Crystal; Case; Functional; Remark; Result
amorphous In-Ga-O with In:Ga = 1:2; "In atom (bonded to 6 O; 3.95 Å from the defect) at interstitial H (charge +1; as a hydroxyl; nearest metals Ga at 2.4 Å, Ga at 2.5 Å, In at 3.0 Å, Ga at 3.2 Å and Ga at 3.3 Å)"; HSE06 on r2SCAN geometries; "such values missed their lab check, which had only other elements; a learned potential made the glass; includes a lasting rearrangement of the glass"; C_Q (e²qQ/h) of ¹¹⁵In 143 MHz
amorphous In-Ga-O with In:Ga = 2:1; "In atom (with a share of the trapped electrons; neighbours O at 2.15, 2.21, 2.34 and 2.45 Å; nearest metal Ga at 3.07 Å; 3.48 Å from the defect) at an O vacancy holding one H (charge -1; as H on metal; the missing O was bonded to 2 In and 1 Ga; nearest metals Ga at 1.8 Å, In at 2.0 Å, In at 2.4 Å, In at 3.4 Å and In at 3.5 Å)"; HSE06 on r2SCAN geometries; "such values missed their lab check, which had only other elements; a learned potential made the glass; it may ionize in a larger cell; metals trap two of the electrons, and in HSE06 such forms are almost never as stable as charge +1; includes a lasting rearrangement of the glass"; "C_Q (e²qQ/h) of ¹¹⁵In 264 MHz; ηQ 0.60"
amorphous In-Ga oxide (In:Ga = 1:1); "In atom (bonded to 6 O; 3.92 Å from the defect) at two interstitial H from a split H2 (charge 0; as one H on metal and a hydroxyl; the metals nearest to either H are In at 1.8 Å, Ga at 2.3 Å, In at 2.7 Å, In at 2.7 Å and In at 2.8 Å)"; LAK on r2SCAN geometries; "such values missed their lab check, which had only other elements; a learned potential made the glass"; C_Q (e²qQ/h) of ¹¹⁵In -460 MHz
amorphous In-Zn-O with In:Zn = 5:1; "In atom (neighbours O at 2.06, 2.10, 2.14, 2.17 and 2.50 Å; nearest metal In at 3.15 Å; 2.62 Å from the defect) at interstitial H (charge +1; as a hydroxyl; nearest metals Zn at 2.4 Å, In at 2.6 Å, In at 2.7 Å, In at 3.0 Å and In at 3.1 Å)"; LAK on r2SCAN geometries; "such values missed their lab check, which had only other elements; a learned potential made the glass; the sign means little, as η is near 1"; "C_Q (e²qQ/h) of ¹¹⁵In 263 MHz; ηQ 0.99"
amorphous In-Ga-Zn-O (In:Ga:Zn = 3:1:1); "In atom (bonded to 5 O; 3.80 Å from the defect) at an O vacancy holding one H (charge -1; as H on metal; the missing O was bonded to 2 In and 2 Zn; nearest metals Zn at 1.8 Å, Zn at 1.9 Å, In at 2.1 Å, In at 2.6 Å and Zn at 3.7 Å)"; LAK on r2SCAN geometries; "such values missed their lab check, which had only other elements; a learned potential made the glass; it may ionize in a larger cell; metals trap two of the electrons, and in HSE06 such forms are almost never as stable as charge +1"; C_Q (e²qQ/h) of ¹¹⁵In 116 MHz
amorphous In-Ga-Zn-O (In:Ga:Zn = 3:2:1); In atom (bonded to 6 O at 2.04 to 2.44 Å), no defects, quench #7; r2SCAN; "such values missed their lab check, which had only other elements; a learned potential made the glass"; "C_Q (e²qQ/h) of ¹¹⁵In -324 MHz; ηQ 0.39"
amorphous In-Ga-Zn-O (In:Ga:Zn = 5:1:6); "In atom (bonded to 5 O; to 6 O without the defect; 3.06 Å from the defect) at interstitial H (charge -1; as H on metal; nearest metals In at 1.9 Å, In at 2.1 Å, Zn at 2.7 Å, Zn at 2.9 Å and In at 3.1 Å)"; r2SCAN; "such values missed their lab check, which had only other elements; a learned potential made the glass; usually not the lowest form at this charge"; "C_Q (e²qQ/h) of ¹¹⁵In 214 MHz; ηQ 0.56"
amorphous In-Ga-O with In:Ga = 3:1; "In atom (bonded to 5 O; 3.30 Å from the defect) at an O vacancy (charge 0; the missing O was bonded to 4 In; nearest metals In at 1.8 Å, In at 2.0 Å, In at 2.4 Å, In at 2.6 Å and In at 3.3 Å)"; HSE06 on r2SCAN geometries; "such values missed their lab check, which had only other elements; a learned potential made the glass; it may ionize in a larger cell"; C_Q (e²qQ/h) of ¹¹⁵In -302 MHz
amorphous In-Ga-Zn-O (In:Ga:Zn = 4:1:1); "In atom (bonded to 5 O; 2.96 Å from the defect) at interstitial H (charge -1; as H on metal; nearest metals Zn at 1.6 Å, In at 2.4 Å, Ga at 2.9 Å, In at 3.0 Å and In at 3.0 Å)"; HSE06 on r2SCAN geometries; "such values missed their lab check, which had only other elements; a learned potential made the glass; usually not the lowest form at this charge"; C_Q (e²qQ/h) of ¹¹⁵In 185 MHz
amorphous In-Ga-Zn oxide (In:Ga:Zn = 2:1:2); "In atom (bonded to 6 O; to 5 O without the defect; 2.63 Å from the defect) at interstitial H (charge +1; as a hydroxyl; nearest metals In at 2.6 Å, Zn at 2.7 Å, In at 2.7 Å, Ga at 2.7 Å and In at 3.0 Å)"; r2SCAN; "such values missed their lab check, which had only other elements; a learned potential made the glass"; "C_Q (e²qQ/h) of ¹¹⁵In 286 MHz; ηQ 0.67"
amorphous In-Zn oxide (In:Zn = 2:1); "In atom (bonded to 5 O; 3.76 Å from the defect) at interstitial H (charge -1; as H on metal; nearest metals In at 1.8 Å, In at 1.8 Å, In at 3.2 Å, In at 3.5 Å and In at 3.6 Å)"; r2SCAN; "such values missed their lab check, which had only other elements; a learned potential made the glass; usually not the lowest form at this charge; includes a lasting rearrangement of the glass"; "C_Q (e²qQ/h) of ¹¹⁵In -118 MHz; ηQ 0.47"
non-crystalline In2O3; "In atom (bonded to 4 O; 2.69 Å from the defect) at interstitial H (charge -1; as a hydroxyl; nearest metals In at 2.7 Å, In at 2.8 Å, In at 2.9 Å, In at 3.2 Å and In at 3.7 Å)"; HSE06 on r2SCAN geometries; "such values missed their lab check, which had only other elements; a learned potential made the glass; metals trap two of the electrons, and in HSE06 such forms are almost never as stable as charge +1"; C_Q (e²qQ/h) of ¹¹⁵In 176 MHz
amorphous In-Zn-O with In:Zn = 1:1; "In atom (with a share of the trapped electrons; neighbours O at 2.14, 2.18, 2.25 and 2.38 Å; nearest metal In at 3.00 Å; 1.71 Å from the defect) at an O vacancy with one H 2.2 Å away (charge -1; as H on metal; the missing O was bonded to 2 In and 1 Zn; the metals nearest to the vacant site are Zn at 1.7 Å, In at 1.7 Å, In at 1.9 Å, Zn at 3.1 Å and Zn at 3.5 Å)"; HSE06 on r2SCAN geometries; "such values missed their lab check, which had only other elements; a learned potential made the glass; it may ionize in a larger cell; metals trap two of the electrons, and in HSE06 such forms are almost never as stable as charge +1"; "C_Q (e²qQ/h) of ¹¹⁵In -242 MHz; ηQ 0.42"
amorphous In-Ga-Zn-O (In:Ga:Zn = 2:1:3); "In atom (bonded to 6 O; 3.38 Å from the defect) at an O vacancy holding two H (charge +2; as one H on metal and a hydroxyl; the missing O was bonded to 3 In and 1 Zn; nearest metals In at 2.0 Å, Zn at 2.3 Å, In at 2.4 Å, In at 2.8 Å and Zn at 2.8 Å)"; r2SCAN; "such values missed their lab check, which had only other elements; a learned potential made the glass"; "C_Q (e²qQ/h) of ¹¹⁵In -232 MHz; ηQ 0.42"
amorphous In-Ga-O with In:Ga = 1:5; "In atom (bonded to 5 O; to 6 O without the defect; 3.42 Å from the defect) at an O vacancy (charge 0; the missing O was bonded to 1 In and 2 Ga; nearest metals In at 1.4 Å, Ga at 1.5 Å, Ga at 2.5 Å, In at 3.4 Å and Ga at 3.6 Å)"; HSE06 on r2SCAN geometries; "such values missed their lab check, which had only other elements; a learned potential made the glass"; C_Q (e²qQ/h) of ¹¹⁵In 191 MHz
amorphous In-Zn-O with In:Zn = 1:3; "In atom (bonded to 6 O; 3.49 Å from the defect) at interstitial H (charge +1; as a hydroxyl; nearest metals Zn at 2.2 Å, Zn at 2.5 Å, In at 2.7 Å, In at 2.8 Å and Zn at 2.8 Å)"; HSE06 on r2SCAN geometries; "such values missed their lab check, which had only other elements; a learned potential made the glass; the sign means little, as η is near 1"; C_Q (e²qQ/h) of ¹¹⁵In -211 MHz